Calculations on a neutral Ti-on-Ni antisite in TiPdNiAl in F-43m (32-atom cell, from the pure elements) with mBEEF yield a defect formation energy of 0.83 eV.
With r²SCAN+D3(BJ), we obtain for a neutral Th interstitial in Rb2ThSnS4 in No. 10 (pure-element reservoirs, 32-atom supercell) a defect formation energy of -0.97 eV.
Calculations on a neutral missing La atom (next to 8 Cu and 4 Ge) in La2Cu3Ge in No. 69 (pure-element reservoirs, 36-atom supercell) with DFT (LDA) (remark: doubtful: it includes the strain energy of another functional's geometry) yield a defect formation energy of 3.96 eV.
Calculations on a neutral missing Ba atom in Ba2PdAu6Si in No. 166 (pure-element reservoirs, 30-atom supercell) with hybrid DFT (HSE06) (remark: doubtful: it includes the strain energy of another functional's geometry) yield a defect formation energy of 3.02 eV.
With DFT-PBEsol, we obtain for a neutral missing Rh atom in RhCuAl2 in No. 225 (pure-element reservoirs, 32-atom supercell) a defect formation energy of 2.12 eV.
With DFT (r2SCAN), we obtain for a neutral missing Re atom in cubic double perovskite Ba2ZnReO6 (pure-element reservoirs, 40-atom supercell) a defect formation energy of 8.81 eV.
With hybrid DFT (HSE06), we obtain for a neutral Ge-on-C antisite in Ge3Si2C in P3m1 (54-atom cell, from the pure elements) (remark: doubtful: it includes the strain energy of another functional's geometry) a defect formation energy of -2.44 eV.
With DFT (r2SCAN), we obtain for a neutral Rh antisite on the Y site in YRhZn in No. 157 (pure-element reservoirs, 27-atom supercell) a defect formation energy of 2.47 eV.
Calculations on a neutral missing In atom (site 1 of 5) in In5AlN5As in No. 1 (pure-element reservoirs, 24-atom supercell) with mBEEF (remark: doubtful: it includes the strain energy of another functional's geometry) yield a defect formation energy of 1.58 eV.
With DFT (r2SCAN), we obtain for a neutral Sb antisite on the In site in BaIn2Sb in No. 99 (pure-element reservoirs, 32-atom supercell) a defect formation energy of 0.69 eV.
Calculations on a neutral missing Pt atom in Ir3PtGe4 in No. 6 (pure-element reservoirs, 32-atom supercell) with r²SCAN+D3(BJ) (remark: doubtful: it includes the strain energy of another functional's geometry) yield a defect formation energy of 1.77 eV.
With rVV10, we obtain for a neutral Cl vacancy (site 2 of 8) in W6PCl17 in Imm2 (24-atom cell, from the pure elements) (remark: doubtful: the cell isn't fully relaxed) a defect formation energy of 3.15 eV.